Compound	Case	Method	Remark	Ag 3d XPS chemical shift vs. Ag on the Si site (q = -3) [eV]
beta-Si3N4	silver interstitial, charge -1, atom: Ag with 5 Si at 2.51 to 3.08 Å and 9 N at 2.52 to 2.97 Å, part of the defect	PBEsol ΔSCF on r2SCAN geometries	such values missed their lab check, which had only other elements	2.22